DFT results

Ag2LiCl2Br (#156), (11-20) slab, 3.8 Å slab by PBE+D3 -> calculated band gap 2.65 eV
CrMoCN (P3m1) by GGA-PBE (remark: doubtful) -> θD^el 850.5 K
ZrO2 (P42/nmc) by HSE06 hybrid DFT -> calculated largest gap near EF 5.730 eV, calculated energy gap between occupied and unoccupied states 5.730 eV; vs experimental value: band gap 5.8 eV (tetragonal)
zinc-blende aluminium nitride, (110) slab, 10.8 Å slab by HSE06@PBE -> ionization energy 6.54 eV; vs experimental value: AlN (P63mc): ionisation energy 9.5 eV (air-exposed epitaxial film, unchanged after sputter and anneal, synchrotron ARUPS)